First-principles data

| Crystal | Space group | System | Functional | Result | experimental value |
|---|---|---|---|---|---|
| monoclinic Ca2YSbO6 | P21/c, #14 | - | DFT (r2SCAN) | lattice thermal conductivity along the a axis at room temperature from the Boltzmann transport equation with r2SCAN 3.97 W/m-K; lattice contribution to the thermal conductivity along b at room temperature (Boltzmann transport, r2SCAN meta-GGA) 4.01 W/m-K; κL along c at room temperature (r2SCAN-BTE) 4.03 W/m-K; phonon mean free path at 50% cumulative lattice thermal conductivity at room temperature (BTE, r2SCAN) 33.7 nm; average LTC at room temperature excluding isotope scattering, from r2SCAN Boltzmann transport calculations 4.13 W/m-K; four-phonon contribution to the total scattering rate of heat-carrying phonons at room temperature (BTE, r2SCAN) 14.0 % | - |
| Sr3Ir | Pnma | - | DFT (r2SCAN) | ρ 5.31 g/cm³; energy above the convex hull of competing phases 53 meV/atom; E_coh 3.29 eV per atom; D(EF) 0.53 per eV per atom | - |
| monoclinic GaAlAsP | Cc, #9 | - | DFT (r2SCAN) | ρ 3.90 g/cm³; energy above the convex hull of competing phases 19 meV/atom; E_coh 3.75 eV per atom | - |
| triclinic MnIn2F6 | P-1, #2 | - | r2SCAN+U | total magnetic moment per atom 0.00 Bohr magnetons per atom | - |
| rhombohedral Ca3(PO4)2 | R-3, #148 | - | DFT (r2SCAN) | theoretical band-gap energy 6.35 eV | - |
| Hf4Se | I-42d | (112) surface | DFT (r2SCAN) | E_surf 1.53 J/m^2 | - |
| chalcopyrite ZnSnP2 | - | - | DFT (r2SCAN) | clamped-ion permittivity ε∞ computed with the r2SCAN functional 10.47 | electronic permittivity = 8.08 (chalcopyrite, 300 K) |
| Rb3RhF6 | Fm-3m | - | r2SCAN+rVV10 | atomic volume 18.6 Å^3/atom | - |
| triclinic Y4Zr3O12 | P-1, #2 | gap: HSE06, wavelength: 589, thickness: 500 | an independent-particle absorption spectrum (r2SCAN, shifted to HSE06's gap) | theoretical absorption onset offset E_onset − Eg 0.18 eV; n at 589 nm 2.02; birefringence value (Δn) at λ = 589 nm 0.047 | - |
| tetragonal Tl2BeSnTe4(110) | I-42m, #121 | - | r2SCAN+rVV10 | E_surf 0.30 J/m^2 | - |
| rhombohedral ZrP2Se6 | R3, #146 | - | r2SCAN+rVV10 | theoretical band-gap energy 1.76 eV | - |
| Sr2O(SO4) | C2/m | - | r2SCAN0 | heat of formation -2.51 eV per atom | - |